Calculated properties

* wurtzite AlN (P63mc), C on N's site next to Ca on Al's site, charge +4, C1 symmetry: HSE06 at r2SCAN's lattice bond length C-N (at the defect) 1.164 Å
* tetragonal BTO (P4mm), Au replacing Ba: HSE (remark: the perfect host is probably unstable at 0 K) distance from the Au atom to its nearest neighbour, O (charge +1) 1.98 Å, displacement of the Au atom from the lattice site (charge +1) 1.48 Å, distance from the Au atom to its nearest neighbour, O (charge -1) 2.59 Å, displacement of the Au atom from the lattice site (charge -1) 0.28 Å
* alpha-quartz GeO2 (P3121), vacancy of O next to a vacancy of O, charge +2, atom: Ge with 4 O at 1.72 to 1.92 Å, part of the defect: r²SCAN (remark: the vacancy's electrons may be shared out unevenly) Bader charge of Ge (ground state) 2.48 e, change in the Bader charge of Ge (from the perfect crystal) -0.04 e
* non-polar orthorhombic (Pbcn) HfO2 with Sn on 6.25% of the cation sites, clamped to the polar phase's (111) plane at +2% biaxial strain, in its own lowest orientation, one quasi-random Hf30Sn2O64 cell: GGA-PBEsol (remark: not checked against measurements) shortest edge of the pseudocubic cell 4.991 Å, middle edge of the pseudocubic cell 5.175 Å, longest edge of the pseudocubic cell 5.543 Å
* gaseous Ga(C5Me5), name: (pentamethylcyclopentadienyl)gallium: G0W0@ωB97X-D3(BJ)//ωB97X-D3(BJ) binding energy of occupied level 1 (counted from the highest, with levels of like energy grouped) 7.9 eV
* a-InZnO (In:Zn = 1:5), In atom (with a share of the trapped electrons; neighbours O at 2.18, 2.22 and 2.24 Å; H at 2.45 Å; nearest metal Zn at 2.98 Å; 1.72 Å from the defect) at an O vacancy holding one H (charge -1; as H on metal; the missing O was bonded to 2 In and 1 Zn; nearest metals In at 1.7 Å, Zn at 1.8 Å, In at 2.6 Å, Zn at 2.8 Å and In at 3.0 Å): HSE06 on r2SCAN geometries (remark: such values missed their lab check, which had only other elements; a learned potential made the glass; it may ionize in a larger cell; metals trap two of the electrons, and in HSE06 such forms are almost never as stable as charge +1) quadrupole coupling C_Q of ¹¹⁵In -296 MHz, field-gradient asymmetry η 0.43
* a-GeS$_{2}$, reaction Ge-S + HCl → Ge-Cl + H-S of one molecule with one Ge-S bond, one scissile bond of 2.35 Å selected for a low-lying transition state, with 2 S around the target Ge and 2 Ge around the leaving S, whose other bond is at 83° to it: r2SCAN+rVV10 (remark: this method missed its lab check on reaction energies; a learned potential made the glass; the attacked bond doesn't fully break) reaction energy (from the free gas and the empty glass, negative if favourable) -0.74 eV
* all-amorphous HfO$_{2}$-on-InGaZn$_{4}$O$_{7}$ stack, Hf atom (bonded to 5 O at 1.96 to 2.32 Å and 1 N at 2.31 Å; bonded to the added N; 0.5 Å into the amorphous HfO2 from the interface) at an O vacancy with added N (charge +2; spin moment 1 μB; 0.6 Å into the amorphous HfO2 from the interface) in a stack: r2SCAN ΔSCF on HSE06 geometries (remark: atoms' shifts narrowly missed their lab check; one small model of the interface; the mean of any spin-split line; includes a wider rearrangement of the stack; the frozen core made Hf's shifts 21% too large in test molecules) core-level Hf 4f binding-energy shift (relative to the mean line inside the amorphous HfO2 without the defect) -0.09 eV
* P42/nmc Y:HfO$_{2}$ (12.5% Y on the cation sublattice, 3.12% compensating V_O on the O sublattice, dopants filling adjacent (010) cation planes in sequence, indexed in the polar-phase cell), σ = 0, Hf$_{28}$Y$_{4}$O$_{62}$ supercell: r2SCAN+rVV10 (remark: the tetragonal cell is distorted, and is tetragonal only on average) mean Born effective charge of Y 3.98 e, mean Born effective charge of Hf 5.17 e, mean Born effective charge of O -2.59 e
* sublimation Zn4(C5H9O2)4(Et)4(s) → Zn4(C5H9O2)4(Et)4(g) (C5H9O2 has SMILES [O-]CC1CCCO1), I41/a molecular crystal with 2 formula units in the primitive unit cell: r2SCAN+rVV10//rev-vdW-DF2 (remark: the same calculation in rev-vdW-DF2 missed its lab check on differences between like compounds) static sublimation energy (no vibrations) 194.9 kJ/mol, sublimation enthalpy at 298 K 193.6 kJ/mol
* tungsten carbide (P$\bar{6}$m2), suspended (0001)-oriented film, 0.71 nm in thickness,, thickness 5 atomic layers, two W-terminated surfaces, plus an ordered top-side F adlayer, areal density 6.8 at./nm², T = 300 K, I ∥ [11$\bar{2}$0]: RPBE on rescaled r2SCAN geometries (remark: not checked against measurements) ballistic conductance per width 5.25 G₀/nm, ballistic conductance per cross-sectional area 0.570 ×10¹⁵ S/m², ratio to the bulk's ballistic conductance per area 2.07, ratio to the bulk's conductivity (at the same constant relaxation time) 1.44, ratio to the clean film's ballistic conductance (along the same crystal direction) 1.01
* isolated H atom on unsupported graphene with a DV defect: HSE06-D3(BJ) on r2SCAN+rVV10 geometries (remark: r2SCAN+rVV10 missed the one such barrier measured; a trap on the path costs more to leave; only between two bound sites, not for getting free; leaving the opening costs more; partly strain, at r2SCAN+rVV10's lattice constant) barrier to pass through the sheet from where it lands 0.13 eV
* reaction intermediate for the protolytic cleavage RhF$_{6}$ + CH$_{3}$SH → Rh(CH$_{3}$S)F$_{5}$ + HF (gas phase), S = 3/2, reacting bonds limited to Rh-F (old) and H-F (new): ωB97X-D3(BJ) F-S Mayer bond order (longer additional bond between the two reactants) 0.16, total Hirshfeld charge on the first reactant's atoms -0.70 e, net spin population on the first reactant's atoms 1.29
* 4H-silicon carbide (P6$_{3}$mc), defect pair of Ge replacing Si and a vacancy on the C sublattice, lowest-energy configuration for each charge state: DD-r2SCAN (remark: not checked against measurements) lowest principal value of the elastic dipole (positive if it expands the crystal) (charge 0) -9.5 eV, middle principal value of the elastic dipole (positive if it expands the crystal) (charge 0) -5.6 eV, highest principal value of the elastic dipole (positive if it expands the crystal) (charge 0) 17.5 eV
* silicon, defect pair of Au at a substitutional site and In at a substitutional site, charge +1, spin 1/2, about Cs symmetry, nucleus: Si with 3 Si at 2.34 to 2.35 Å and 1 Au at 2.40 Å, with the most spin: r2SCAN on HSE06 geometries net spin on the atom (in its Voronoi cell) 0.186 electrons
* zinc-blende Si$_{0.5}$Ge$_{0.5}$ (F$\bar{4}$3m), S replacing Si, an ordered alloy, charge +1, spin 1/2, about Td symmetry, nucleus: Ge with 4 Si at 2.39 to 2.40 Å, 3.93 Å from the atom with the most spin, mean of 12 alike: HSE (remark: the isotropic part lacks core polarization) principal ⁷³Ge hyperfine value (smallest in size) -1.74 MHz, principal ⁷³Ge hyperfine value (middle in size) -1.82 MHz, principal ⁷³Ge hyperfine value (largest in size) -2.07 MHz